Simulation summary

## LaBiCl6 [C2/m]
r2SCAN+rVV10 results
electrons per atom (filled shells, La 5d): 1.5
electrons per atom (filled shells, La 4f): 0.2
band centre from the valence band top (filled shells, La 4f): -1.11 eV
electrons per atom (filled shells, Bi 6s): 2.0
band centre from the valence band top (filled shells, Bi 6s): -8.69 eV
electrons per atom (filled shells, Bi 6p): 1.8

## MnPdPtIn [I-4m2]
r2SCAN results
states at the Fermi level: 0.36 per eV per atom

## Y2RhPt3Ga4 [P-4m2]
r2SCAN results
interband ε2 (3 eV): 8.6
interband ε2 (5 eV): 6.5

## GdPuO4 [I41/amd]
r2SCAN results
energy above hull: 0.0 meV/atom
cohesive energy: 6.53 eV/atom
density: 10.07 g/cm³
formation energy with spin-orbit coupling: -3.474 eV/atom

## TaAs [P-6m2]
r2SCAN results
resistivity times mean free path along worst axis: 77.3 ×10⁻¹⁶ Ω m²

## CaTiVO5 [C2/c]
r2SCAN+U results
formation energy: -3.05 eV per atom

## LaTeF [P63/mmc]
r2SCAN results
electron mass (in the ab plane): 0.42 m_e
electron mass (along c): 0.31 m_e

## La2PdGa2 [C2/m]
r2SCAN results
electrons per atom (filled shells, La 5d): 2.2
band centre from the Fermi level (filled shells, La 5d): -2.08 eV
electrons per atom (filled shells, La 4f): 0.2
band centre from the Fermi level (filled shells, La 4f): -1.66 eV
electrons per atom (filled shells, Pd 4d): 9.2
band centre from the Fermi level (filled shells, Pd 4d): -3.56 eV

## CaIr2Ga5 [Immm]
r2SCAN results
absorption of a small sphere in water (400 to 700 nm): 17 μm²/μm³
absorption of a small sphere in water (700 to 1350 nm): 5.7 μm²/μm³

## CaPuGe2O7 [C2]
r2SCAN results
effective density of valence states at 300 K: 3e+20 per cm³
distance to the next valence band of its spin: 0.19 eV
distance to the valence top of the other spin: 1.54 eV

## TlPbUCl6 [P-31c]
r2SCAN+U results
electrons per atom (filled shells, Tl 6s): 2.0
band centre from the valence band top (filled shells, Tl 6s): -5.22 eV
electrons per atom (filled shells, Tl 6p): 0.6
electrons per atom (filled shells, Pb 6s): 2.0
band centre from the valence band top (filled shells, Pb 6s): -8.14 eV
electrons per atom (filled shells, Pb 6p): 1.2

## AmAt2·2H2O [C2/c]
r2SCAN results
energy above hull: 26 meV/atom
density: 7.08 g/cm³
formation energy with spin-orbit coupling: -1.090 eV/atom